DFT results

interstitial H near the interface of SiO2 on the polar faces of 4H-SiC (4.1 Å into the amorphous SiO2 from interface 2, the C face, (000-1), of 4H-SiC against SiO2, bonded to 1 O at charge +1, bonded to 1 Si at charge -1) was studied in r2SCAN (remark: one site in one model; the same calculation in HSE06 missed its lab check), where its Et − Ev (+1/-1), 4H-SiC equals 2.12 eV.